Calculated properties

| formula | symmetry | case | method | remark | surface energy γ [J m-2] |
|---|---|---|---|---|---|
| CaMn2Ge2 (calcium manganese germanide) | I4/mmm | (001) face | r2SCAN meta-GGA | - | 1.18 |
| Ag3InP2O8 | C2/m | (111) face | r2SCAN meta-GGA | - | 0.54 |
| CuTa2S4 (copper tantalum sulfide) | P3m1 | (0001) face | r²SCAN+D4 | - | 0.15 |
| InGaS3 | Cmc21 | (010) surface | r²SCAN+rVV10 | - | 0.14 |
| RbVO3 | Pbcm | (120) surface | r2SCAN meta-GGA | - | 0.25 |
| FeRh4Si2 (iron rhodium silicide) | Pnma | (010) face | r2SCAN meta-GGA | - | 2.15 |
| intermetallic PdSn | Pnma | (111) face | r2SCAN meta-GGA | - | 1.02 |
| CuAl2-type NiZr2 | - | (211) face, spin-paired calculation | r2SCAN meta-GGA | - | 1.86 |
| ZnLi2GeTe4 | I-4 | (101) face | r²SCAN+rVV10 | may be polar | 0.44 |
| Rb2Cd2O3 | P21/c | (001) surface | r2SCAN meta-GGA | - | 0.48 |
| Ti4MoN4 | I4/m | (310) surface | r2SCAN meta-GGA | - | 1.78 |
| intermetallic Nb2ReOs | Fm-3m | (331) face | r2SCAN meta-GGA | - | 2.85 |
| GaTeBr | Pnnm | (010) face | r²SCAN+rVV10 | - | 0.12 |
| SrAg2Se2 (strontium silver selenide) | P-3m1 | (0001) face | r2SCAN meta-GGA | - | 0.36 |
| Zr2Ti3Ge4 (zirconium titanium germanide) | Pnma | (100) face | r2SCAN meta-GGA | - | 1.99 |
| Zr9C4O2 | C2/m | (10-2) face | r2SCAN meta-GGA | - | 1.66 |
| Si2H2S3 | P-421c | (100) face | r²SCAN+rVV10 | - | 0.16 |
| ordered LaIn0.125Al0.875O3 | Pm-3m | (310) face | r2SCAN meta-GGA | - | 1.62 |
| MgCdSi2P4 | I-4 | (110) surface | r²SCAN+rVV10 | - | 0.99 |
| Ta2Ru | I4/mmm | (001) surface | r2SCAN meta-GGA | - | 2.63 |
| Bi24V2O41 (bismuth vanadium oxide) | P222 | (100) face | r2SCAN meta-GGA | - | 0.67 |
| ZnSO4 (zinc(II) sulfate) | I-4 | (301) face | r2SCAN meta-GGA | - | 0.59 |
| AlTaO4 (aluminum orthotantalate) | Pbcn | (110) face | r2SCAN meta-GGA | - | 1.41 |
| ordered Mg0.5Hg0.5SiP2 | I-4 | (101) face | r²SCAN+rVV10 | - | 0.99 |